1. PtSe2/CuBiP2S6 heterostructure (monolayer on polar monolayer), PtSe2(√3×√3)/polar layer(1×1), interlayer twist 30°, polar layer strained to commensurability, its Cu-free face at the interface, its dipole away from the interface: HSE06 on r2SCAN+rVV10 geometries (remark: not checked against measurements) valence band offset (PtSe2's edge minus the polar layer's) 0.833 eV, valence band edge of PtSe2 relative to the vacuum below the polar layer -5.769 eV, conduction band offset (PtSe2's edge minus the polar layer's) -0.099 eV, conduction band edge of PtSe2 relative to the vacuum below the polar layer -3.857 eV
2. SnSe2 monolayer supported on a polar α-In2Se3-like In2Te3 monolayer, (2×2)/(√3×√3)R30° supercell, polar layer strained to match, polarization pointing toward SnSe2 on its tetrahedral side: optB86b-vdW (remark: not checked against measurements; rough, as the gap is nearly or fully closed) valence band offset (SnSe2's edge minus the polar layer's) -0.735 eV, valence band edge of SnSe2 relative to the vacuum below the polar layer -6.467 eV, conduction band edge of SnSe2 relative to the vacuum below the polar layer -5.816 eV